Calculated properties

KFe2F7 (Cmc21) | r2SCAN+U | largest local moment: 4.09 Bohr magnetons | magnetisation μ0M: 0.00 T | magnetic energy difference ΔE = E_other − EFM (lowest-energy other order): -119 meV per magnetic atom
Gd2Pd5Se2S6 (C222) | r²SCAN | largest local moment: 6.97 Bohr magnetons | magnetisation μ0M: 0.00 T | magnetic energy difference ΔE = E_other − EFM (lowest-energy other order): -2 meV per magnetic atom
SrPbVI6 (R3) | PBE | largest local moment: 2.63 Bohr magnetons | magnetisation μ0M: 0.08 T | magnetic energy difference ΔE = E_other − EFM (lowest-energy other order): 0.0 meV per magnetic atom
MgFeO2 (C2/c) | r2SCAN+U | largest local moment: 3.40 Bohr magnetons | magnetisation μ0M: 0.00 T | magnetic energy difference ΔE = E_other − EFM (lowest-energy other order): -25 meV per magnetic atom
MgCoCr4O8 (F-43m) | r2SCAN+U | largest local moment: 2.48 Bohr magnetons | magnetisation μ0M: 0.24 T | magnetic energy difference ΔE = E_other − EFM (lowest-energy other order): -36 meV per magnetic atom
K4EuMgTe4 (I222) | PBE | largest local moment: 6.85 Bohr magnetons | magnetisation μ0M: 0.19 T | magnetic energy difference ΔE = E_other − EFM (lowest-energy other order): 0.0 meV per magnetic atom
molybdenum trichloride (Fddd) | r2SCAN+U+rVV10 | largest local moment: 2.13 Bohr magnetons | magnetisation μ0M: 0.00 T | magnetic energy difference ΔE = E_other − EFM (lowest-energy other order): -16 meV per magnetic atom
Rb2LiFeAs2 (P-4m2) | r2SCAN+rVV10 | largest local moment: 3.40 Bohr magnetons | magnetisation μ0M: 0.00 T | magnetic energy difference ΔE = E_other − EFM (lowest-energy other order): -380 meV per magnetic atom
LiMnIrH6 (F-43m) | r²SCAN | largest local moment: 4.26 Bohr magnetons | magnetisation μ0M: 0.00 T | magnetic energy difference ΔE = E_other − EFM (lowest-energy other order): -32 meV per magnetic atom
MnAuZn (I4mm) | r²SCAN | largest local moment: 4.18 Bohr magnetons | magnetisation μ0M: 1.09 T | Fermi-level spin polarization magnitude: 20 % | magnetic energy difference ΔE = E_other − EFM (lowest-energy other order): 56.9 meV per magnetic atom
SrMn2Sb2 (P-3m1) | r²SCAN | largest local moment: 4.26 Bohr magnetons | magnetisation μ0M: 0.00 T | magnetic energy difference ΔE = E_other − EFM (lowest-energy other order): -220.1 meV per magnetic atom
MnFeO2 (I-42d) | r2SCAN+U | largest local moment: 4.00 Bohr magnetons | magnetisation μ0M: 0.23 T | magnetic energy difference ΔE = E_other − EFM (lowest-energy other order): -169 meV per magnetic atom
Cr7Se9Br3 (Cm) | r²SCAN | largest local moment: 3.11 Bohr magnetons | magnetisation μ0M: 0.58 T | magnetic energy difference ΔE = E_other − EFM (lowest-energy other order): 19 meV per magnetic atom
Bi2MnS4 (C2/m) | r²SCAN | largest local moment: 4.34 Bohr magnetons | magnetisation μ0M: 0.00 T | magnetic energy difference ΔE = E_other − EFM (lowest-energy other order): -14 meV per magnetic atom
Ca2CoWO6 (P21/c) | r2SCAN+U | largest local moment: 2.62 Bohr magnetons | magnetisation μ0M: 0.00 T | magnetic energy difference ΔE = E_other − EFM (lowest-energy other order): -7 meV per magnetic atom
MnCrN2 (I-42d) | r²SCAN | largest local moment: 3.31 Bohr magnetons | magnetisation μ0M: 0.00 T | Fermi-level spin polarization magnitude: 0.0 % | magnetic energy difference ΔE = E_other − EFM (lowest-energy other order): -149 meV per magnetic atom